Q: What does HSE06 give for the V(Mg)⁰ defect (next to 2 Ag, 9 Mg and 3 Rh) in Mg₃RhAg (#63) (30-atom cell)?
A: The density of states within about 0.4 eV of the Fermi level is 0.341 states/eV per atom.

Q: What does r2SCAN+D3(BJ) give for Mn₂CoO₆ (#162)?
A: The magnetic moment is 0.8 μB/atom.

Q: What does PET-OMAD-S (machine-learned potential) give for the (110) facet of Y₃Pd₂Al (#123) (9.8 Å film)?
A: The surface energy is 1.0 J/m2.

Task: estimate the PBEsol result for SrRu₂Ge₂ (#139).
Answer: volume 19 Å³/atom

Q: What does LDA give for the (110) surface of KAs2 (C2/m) (13.7 Å film) (remark: doubtful: it includes the strain energy of another functional's geometry)?
A: The surface energy is 0.6 J/m2.

Task: estimate the HISS result for the (010) surface of CoCu3 (C2/m) (7.4 Å film).
Answer: density of states within about 0.2 eV of the Fermi level 0.269 states/eV per atom, spin polarisation near the Fermi level -1.50 % and largest spin moment on one atom 1.977 μB

Task: estimate the LAK result for Mo3RuGe4 (R3) (remark: doubtful: it includes the strain energy of another functional's geometry).
Answer: energy of mixing from RuGe and MoGe in the P213 structure 33.26 meV/atom

Task: estimate the LDA result for the Li(Cu) defect in SrCuGe (#129) (1 in 8).
Answer: density of states within about 0.4 eV of the Fermi level 0.524 states/eV per atom

Q: What does HSE06 give for the (10-11) surface of ilmenite-type ZnSnO3 (R-3) (13.1 Å film)?
A: The surface energy is 1.7 J/m2.

Q: What does PBEsol give for the (010) facet of MgAg₂SiSSe₃ (#8) (4.1 Å film)?
A: The surface energy is 0.4 J/m2.

Task: estimate the PBEsol result for the B(C) defect in Ti₂W₄CN₅ (#156) (1 in 4).
Answer: density of states within about 0.4 eV of the Fermi level 0.448 states/eV per atom

Q: What does LDA give for the Ru(Nb) defect in bcc Nb (1 in 32)?
A: The density of states within about 0.4 eV of the Fermi level is 1.338 states/eV per atom.

Q: What does r²SCAN give for the (100) surface of RbLi2F3 (I4/mmm) (7.7 Å film)?
A: The ionization potential is 7.2 eV.

Task: estimate the MVS result for the Se(Cl) defect in LiBaInCl₆ (#149) (16.7% Se).
Answer: net spin moment of the cell 1 μB and largest spin moment on one atom 0.537 μB

Q: What does HSE06 give for the (112̄0) facet of ZnGa₄As₄S (#160) (4.0 Å film)?
A: The calculated band gap is 2.4 eV.

Task: estimate the r2SCAN+rVV10 result for the (100) facet of TaCo₄Al₃ (#139) (4.1 Å film) (remark: doubtful: it includes the strain energy of another functional's geometry).
Answer: surface energy 2.6 J/m2

Task: estimate the mBEEF result for the V(Se)⁰ defect (next to 2 Hf and 1 Sn) in Hf₂TaSn₂Se₁₀ (#12) (45-atom cell) (remark: doubtful: the cells may differ in a second way, such as a distortion that only some of them made, so their differences needn't come from the stated change).
Answer: density of states within about 0.4 eV of the Fermi level 0.205 states/eV per atom

Q: What does BEEF-vdW give for Zn₄SeTe₃ (#8)?
A: The hole mass (harmonic mean over directions) is 0.204 m_e.

Q: What does PBE0 give for Tl₃TiOF₅ (#1)?
A: The calculated widest gap near the Fermi level is 5.397 eV and the calculated gap between filled and empty levels is 5.397 eV.

Task: estimate the r²SCAN result for the (100) facet of Zr₂AgAl (#139) (6.4 Å film).
Answer: work function 3.8 eV

Task: estimate the LDA result for the (110) facet of BiAlTe₃ (#11) (11.1 Å film) (remark: doubtful: it includes the strain energy of another functional's geometry).
Answer: surface energy 0.3 J/m2

Task: estimate the r2SCAN+D3(BJ) result for the (100) facet of In₄GaAs₂Sb₃ (#119) (6.7 Å film) (remark: doubtful: it includes the strain energy of another functional's geometry).
Answer: surface energy 0.6 J/m2

Task: estimate the HSE06 result for MgHf₂Zr (#99) (remark: doubtful: it includes the strain energy of another functional's geometry).
Answer: formation energy 0.0 eV/atom

Q: What does r2SCAN+SOC give for the Mg(Zn) defect in Y₄CuZn₂Ga (#166) (1 in 8)?
A: The density of states within about 0.4 eV of the Fermi level is 0.738 states/eV per atom.